Simulation summary

Formula & System & Theory & Remark & Result \\
\hline
bare β-Ga$_2$O$_3$ (010) surface & C atom (bonded to 3 H and N; one of 2 alike) of intact adsorbed SiMe3(NMe2), coverage 0.73 per nm² & HSE06 ΔSCF on r2SCAN+rVV10 geometries & its lab check passed, but had no case like this; the surface is metastable, as it has a lower form & C 1s binding energy (referenced to the vacuum level of the adsorbate-free surface, calibrated to one measured line) 291.65 eV \\
bare Si$_{0.5}$Ge$_{0.5}$(100) in the p(2×2) buckled-dimer reconstruction & C atom (bonded to O, and to Si of the surface) of intact adsorbed CO, coverage 0.82 per nm² & PBEsol ΔSCF on r2SCAN+rVV10 geometries & one random arrangement of the alloy; less sure, as electrons probably drifted into a level that the hole pulls down & C 1s binding energy (referenced to the vacuum level of the adsorbate-free surface, calibrated to one measured line) 291.38 eV \\
bare diamond(100), with symmetric dimers (2×1) & surface C atom (bonded to 3 C, and to C of the adsorbate; 0.2 Å above the adsorbate-free surface's top heavy atom) beside reacted SiMe3(NMe2) (split into C4H12NSi (on C) and CH3 (on C)), coverage 0.99 per nm² & PBEsol ΔSCF on r2SCAN+rVV10 geometries & its lab check passed, but had no case like this; other products may be lower & C 1s binding energy (referenced to the vacuum level of the adsorbate-free surface, calibrated to one measured line) 290.82 eV; binding energy offset of the carbon 1s photoemission peak from the substrate's own peak -0.25 eV \\
InAs(110) (clean surface) & C atom (in C6H14N; bonded to 3 H and C; one of 4 alike) of the adsorbed product of the step SiH3(NiPr2) → SiH3* + NiPr2*, coverage 0.64 per nm² & HSE06 ΔSCF on r2SCAN+rVV10 geometries & its lab check passed, but had no case like this; the product may have lower forms & C 1s binding energy (referenced to the vacuum level of the adsorbate-free surface, calibrated to one measured line) 288.76 eV \\
Ru(0001)-(1×1)-H with H in all fcc hollows & C atom (in C16H41HfN4, which has no bond to the surface; bonded to 2 H, N and C; C-N 1.46 Å, C-C 1.53 Å; one of 5 alike) of reacted Hf(NEt2)4 (turned into C16H41HfN4 (with H from the slab, with no bond to the surface)), coverage 0.63 per nm² & PBEsol ΔSCF on r2SCAN+rVV10 geometries & its lab check passed, but had no case like this; other products may be lower; the hole is probably overscreened in this small cell; a charge-transfer final state, so the main line may lie higher & C 1s core-level binding energy relative to E$_F$ (calibrated against one experimental peak) 286.57 eV \\
bare β-Si$_3$N$_4$ (10-10) surface & C atom (in C2H5; bonded to 3 H and C) of reacted ZnEt2 (split into C2H5Zn (on N) and C2H5 (on Si)), coverage 0.76 per nm² & HSE06 ΔSCF on r2SCAN+rVV10 geometries & its lab check passed, but had no case like this; other products may be lower & C 1s binding energy (referenced to the vacuum level of the adsorbate-free surface, calibrated to one measured line) 290.45 eV \\
(101)-oriented α-cristobalite SiO$_2$ with a single-silanol surface concentration of 4.9 × 10¹⁴ cm⁻² & C atom (in a molecule with no bond to the surface; bonded to 4 C) of intact adsorbed dicobalt hexacarbonyl tert-butylacetylene, coverage 0.61 per nm² & HSE06 ΔSCF on r2SCAN+rVV10 geometries & its lab check passed, but had no case like this & C 1s binding energy (referenced to the vacuum level of the adsorbate-free surface, calibrated to one measured line) 290.72 eV \\
aminated monoclinic HfO2(001), with 3.8 bridging NH2 and 3.8 bridging OH per nm² & C atom (bonded to O and 2 C; one of 2 alike) of intact adsorbed acetylacetone (enol), coverage 0.95 per nm² & PBEsol ΔSCF on r2SCAN+rVV10 geometries & its lab check passed, but had no case like this; the surface is metastable, as it has a lower form; at best metastable, as a reacted form is lower; less sure, as electrons probably drifted into a level that the hole pulls down & C 1s binding energy (referenced to the vacuum level of the adsorbate-free surface, calibrated to one measured line) 292.26 eV \\
AlN(10-10) with one OH on each surface Al atom and one H on each surface N atom & C atom (bonded to 3 H and Al; one of 2 alike) of intact adsorbed AlMe2Cl, coverage 1.08 per nm² & r2SCAN ΔSCF on r2SCAN+rVV10 geometries & its lab check passed, but had no case like this; the surface is metastable, as it has a lower form & C 1s binding energy (referenced to the vacuum level of the adsorbate-free surface, calibrated to one measured line) 287.84 eV \\
adsorbate-free Ta(110) & C atom (in CH3; bonded to 3 H, and to 3 Ta of the surface) of reacted Pt(MeCp)Me3 (split into C8H13Pt (on Ta) and CH3 (on Ta)), coverage 0.81 per nm² & PBEsol ΔSCF on r2SCAN+rVV10 geometries & its lab check passed, but had no case like this; other products may be lower & C 1s core-level binding energy relative to E$_F$ (calibrated against one experimental peak) 284.09 eV \\
adsorbate-free (111) surface of CoSi$_2$ with Si/Co/Si as its top three atomic layers & C atom (bonded to 3 H and N; C-N 1.49 Å; one of 5 alike) of intact adsorbed Al(NMe2)3, coverage 0.91 per nm² & PBEsol ΔSCF on r2SCAN+rVV10 geometries & its lab check passed, but had no case like this & C 1s core-level binding energy relative to E$_F$ (calibrated against one experimental peak) 285.43 eV \\
amorphous InGaZnO$_4$ with 6.9 OH groups/nm² & C atom (in a molecule with no bond to the surface; bonded to H, 2 C and Ru; one of 10 alike) of intact adsorbed RuCp2, coverage 0.86 per nm² & PBEsol ΔSCF on r2SCAN+rVV10 geometries & its lab check passed, but had no case like this; one small patch, and a learned potential made the glass; the surface is metastable, as it has a lower form & C 1s binding energy (referenced to the vacuum level of the adsorbate-free surface, calibrated to one measured line) 289.66 eV \\